Simulation summary

* reaction Ru(dmpd)2* → Ru(dmpd)* + dmpd* on Ru(0001) precovered with 5.0 H per nm², 1.59 nm² cell, dmpd: 2,4-dimethylpentadienyl: harmonic transition-state theory on RPBE//rev-vdW-DF2 (remark: the barrier may be far too high, as the path may not begin at the reactant's lowest pose; the search may have missed a lower arrangement of the layer; DFT didn't follow the whole path; the saddle is mainly another motion than the bond's breaking; may be too fast, as any rise to the separated fragments isn't counted; the reactant is unbound in this method, so this means little) log10 of the forward rate constant in s⁻¹ (200 °C) 1.3, log10 of the forward rate constant in s⁻¹ (300 °C) 3.3, log10 of the forward rate constant in s⁻¹ (400 °C) 4.7
* alpha-Al2O3 [R-3c], Mg on Al's site next to N on O's site, charge +3, C1 symmetry, local vibrational mode: the 2nd highest of 2, an asymmetric O-N-O stretch: HSE06 at r²SCAN's lattice (remark: its lab check passed, but had no case like this) harmonic wavenumber 1059 cm-1
* reaction MoH2(EtCp)2* → MoH2(cyclo[C(CH2CH2)CHCHCHCH])(EtCp)* + H* on Mo(110) precovered with 1.7 (EtCp) per nm², slab cell with a surface area of 1.75 nm²: harmonic transition-state theory on rev-vdW-DF2 (remark: this method missed its lab check on clean surfaces' barriers; an adsorbate's ring lies on the surface, and has nearly left its metal; may be too fast, as any rise to the separated fragments isn't counted) log10 of the forward rate constant in s⁻¹ (200 °C) 0.6, log10 of the forward rate constant in s⁻¹ (300 °C) 2.6, log10 of the forward rate constant in s⁻¹ (400 °C) 4.0
* In-Ga-Zn oxide (amorphous, 2:1:3 metal atomic ratio), O atom (bonded to 1 In and 2 Ga; to 2 In and 2 Ga without the defect; 2.50 Å from the defect) at an O vacancy holding one H (charge -1; as H on metal; the missing O was bonded to 1 In and 3 Zn; nearest metals In at 1.6 Å, Zn at 2.0 Å, Zn at 2.0 Å, Zn at 2.2 Å and Zn at 3.1 Å): r2SCAN (remark: such values missed their lab check; a learned potential made the glass; it may ionize in a larger cell; metals trap two of the electrons, and in HSE06 such forms are almost never as stable as charge +1; the sign means little, as η is near 1) quadrupole coupling C_Q of ¹⁷O -4.24 MHz, field-gradient asymmetry η 0.96